Computed values

A 2D slab of Al4TeSSe2 was studied in HSE06@PBE (remark: doubtful), where its ionisation energy equals 5.85 eV.

Within PBEsol, the barium iron niobium oxide Ba2FeNbO6 (P4/mmm) is found to have a polycrystalline transverse sound velocity of 3.707 km s⁻¹ and an elastic Debye temperature θD of 518.1 K.